Calculated properties

compound & system & method & remark & result \\
\hline
amorphous SiO2 with 4.1 OH/nm² & RuO4 adsorbed on a full inhibitor layer of butyltrihydroxysilane (bound by Si(nBu)(OH)3 + H* → SiC4H11O2* + H2O; 2.8 per nm²), surface cell area 1.45 nm² & transition-state theory on rev-vdW-DF2//r²SCAN+rVV10 & not checked against measurements; one patch of a glass that a learned potential made; the slab has a lower form; with estimated vibrations & log10 of the molecular desorption rate constant in s⁻¹ at 150 °C 12.9 \\
amorphous InGaZnO4 & O atom (of a hydroxyl; neighbours Ga at 1.98 Å (which has 5 O), In at 2.14 Å (6 O); H at 0.988 Å; 0.99 Å from the defect) at interstitial H (charge -1; as a hydroxyl; nearest metals Ga at 2.5 Å, In at 2.6 Å, Zn at 2.8 Å, Zn at 2.9 Å and In at 3.1 Å) & r2SCAN meta-GGA & such values missed their lab check; a learned potential made the glass; it may ionize in a larger cell; metals trap two of the electrons, and in HSE06 such forms are almost never as stable as charge +1 & ¹⁷O QCC (C_Q) 6.00 MHz; quadrupole asymmetry parameter η 0.69 \\
a free-standing (011) film of 8 cation layers cut from polar orthorhombic (Pca21) HfO2 & polar axis c, with 2 × (O replaced by 2 F) on each face per 37 Å² cell & r²SCAN+rVV10 & not checked against measurements & bond length averaged over cation layer 1 counting inward from the face toward which the polarization points 2.049 angstrom; bond length averaged over cation layer 2 counting inward from the face toward which the polarization points 2.117 angstrom; bond length averaged over cation layer 3 counting inward from the face toward which the polarization points 2.120 angstrom; bond length averaged over cation layer 4 counting inward from the face toward which the polarization points 2.118 angstrom; bond length averaged over cation layer 5 counting inward from the face toward which the polarization points 2.116 angstrom; bond length averaged over cation layer 6 counting inward from the face toward which the polarization points 2.121 angstrom \\
H-elimination step cyclo[C(CH2CH3)(O)CCCHCH]* → cyclo[C(CH2CH3)(O)CCCCH]* + H* on an Ru(10-15) slab & - & RPBE//rev-vdW-DF2 & not checked against measurements & ΔrE for separately adsorbed species 0.09 eV \\